Q: What does TASK give for an O vacancy with added H near the interface of monoclinic HfO2(001) on amorphous SiO2 (2.5 Å into the monoclinic HfO2 from interface 1) (remark: one site in one model; the passivant doesn't stay bonded at the defect; a nearby site is lower; a lower state of another sort isn't counted; its depth differs with its charge; the same calculation in HSE06 missed its lab check)?
A: The transition level above valence band of monoclinic HfO2 (+3/+1) is 2.26 eV.